DFT results

Within r2SCAN meta-GGA, GeHf3C3Sn [Amm2, No. 38] is found to have a lowest zone-center optical phonon frequency (negative if imaginary) of 44.97 cm^-1.
Fe3Co4Ge [P4/mmm] (at 2 GPa) was studied in PET-OMat-S (machine-learned potential), where its lowest zone-center optical phonon frequency (negative if imaginary) equals 125.1 cm^-1.
Within DFT (PBEsol), BaIr2Cu [R3m, No. 160] is found to have a lowest zone-center optical phonon frequency (negative if imaginary) of 49.10 cm^-1.
Within PET-OMat-S (machine-learned potential), Cu4TiTe4 [I-42m, No. 121] is found to have a lowest zone-center optical phonon frequency (negative if imaginary) of 59.58 cm^-1, a lattice thermal conductivity at 300 K, averaged over x, y and z of 2.944 W m⁻¹ K⁻¹, a κ_L (⊥ c, 300 K) of 3.209 W m⁻¹ K⁻¹, a lattice thermal conductivity in the c direction at 300 K of 2.413 W m⁻¹ K⁻¹ and a mean phonon thermal conductivity κ_ph at 300 K, excluding phonon-isotope scattering of 2.966 W m⁻¹ K⁻¹.
Within r2SCAN meta-GGA, β-cristobalite silicon(IV) oxide [I-42d, No. 122] is found to have a lowest zone-center optical phonon frequency (negative if imaginary) of 140.3 cm^-1, a lattice thermal conductivity at 300 K, averaged over x, y and z of 11.35 W m⁻¹ K⁻¹, a κ_L (⊥ c, 300 K) of 11.62 W m⁻¹ K⁻¹, a lattice thermal conductivity in the c direction at 300 K of 10.82 W m⁻¹ K⁻¹ and a mean phonon thermal conductivity κ_ph at 300 K, excluding phonon-isotope scattering of 11.37 W m⁻¹ K⁻¹. Measurements on SiO2 (amorphous, fused quartz) find a thermal conductivity of 1.38 W/(m K) (300 K). Measurements on SiO2 (quartz, P3121) find a thermal conductivity of 6.7 W/(m K) (single crystal, in the basal plane, 298 K) and a thermal conductivity of 12.6 W/(m K) (single crystal, along c, 298 K).
Within DFT (PBEsol), B5N4As [I-4m2, No. 119] is found to have a lowest zone-center optical phonon frequency (negative if imaginary) of 196.8 cm^-1.
3R-MoS2 [R3m] (+3.6% shear strain between [1-100] and [0001]) was studied in r²SCAN+D3(BJ), where its lowest zone-center optical phonon frequency (negative if imaginary) equals 287.8 cm^-1.
CuInSiS4 [I-4, No. 82] was studied in r2SCAN meta-GGA, where its lowest zone-center optical phonon frequency (negative if imaginary) equals 84.50 cm^-1, its mean electronic dielectric constant ε_∞ equals 6.219 and its directionally averaged long-wavelength refractive index equals 2.494.
HgPbS2 [P-4m2] was studied in DFT (PBEsol), where its lowest zone-center optical phonon frequency (negative if imaginary) equals 16.98 cm^-1.
HfPtSe2Te2 [Pm, No. 6] was studied in r²SCAN+D3(BJ), where its lowest zone-center optical phonon frequency (negative if imaginary) equals 52.47 cm^-1.
TaRuCoAl [P4mm, No. 99] was studied in DFT (PBEsol), where its lowest zone-center optical phonon frequency (negative if imaginary) equals 142.9 cm^-1.
Cu2In3 [P-3m1, No. 164] (on the lattice of Ni2In3) was studied in r2SCAN meta-GGA, where its lowest zone-center optical phonon frequency (negative if imaginary) equals 86.54 cm^-1.
Within DFT (PBEsol), TiRuCuSn [I-4m2, No. 119] is found to have a lowest zone-center optical phonon frequency (negative if imaginary) of 107.4 cm^-1.
Within HSE06 hybrid DFT, NaAgCdSnO4 [I-4] is found to have a lowest zone-center optical phonon frequency (negative if imaginary) of 53.30 cm^-1.
LaLu3S8 [P1, No. 1] was studied in r2SCAN meta-GGA, where its lowest zone-center optical phonon frequency (negative if imaginary) equals 61.49 cm^-1, its mean electronic dielectric constant ε_∞ equals 6.396 and its directionally averaged long-wavelength refractive index equals 2.529.
4H-zinc monosulfide (+2.4% biaxial strain in the (0001) plane) was studied in DFT (PBEsol), where its lowest zone-center optical phonon frequency (negative if imaginary) equals 51.11 cm^-1, its lattice thermal conductivity at 300 K, averaged over x, y and z equals 25.39 W m⁻¹ K⁻¹, its κ_L (⊥ c, 300 K) equals 26.18 W m⁻¹ K⁻¹, its lattice thermal conductivity in the c direction at 300 K equals 23.80 W m⁻¹ K⁻¹ and its mean phonon thermal conductivity κ_ph at 300 K, excluding phonon-isotope scattering equals 27.25 W m⁻¹ K⁻¹. In experiments on unstrained ZnS (phase not stated), the thermal conductivity is 0.27 W/(cm K) (300 K, pulse method) and the thermal conductivity is 27 W/(m K) (grade ZnS(m)). In experiments on unstrained ZnS (wurtzite, P63mc), the thermal conductivity is 27 W/(m K) (in the basal plane).